First-principles data

Calculations on an In atom (neighbours O at 2.05, 2.07, 2.14, 2.15 and 2.27 Å; nearest metal Ga at 3.04 Å; 5.32 Å from the defect) at an O vacancy (charge +1; the missing O was bonded to 2 In and 1 Ga; nearest metals In at 1.9 Å, In at 2.0 Å, Ga at 2.6 Å, Ga at 2.7 Å and In at 3.5 Å) in a-InGaZnO4 with HSE06 on r2SCAN geometries (remark: not checked against measurements; a learned potential made the glass; this method's Ga and In couplings were 30 to 70% too small in two measured radicals; the isotropic part lacks core polarization) yield an isotropic ¹¹⁵In hyperfine coupling of 103 MHz, a principal ¹¹⁵In hyperfine value (smallest in size) of 99.0 MHz, a principal ¹¹⁵In hyperfine value (middle in size) of 99.0 MHz and a principal ¹¹⁵In hyperfine value (largest in size) of 111 MHz.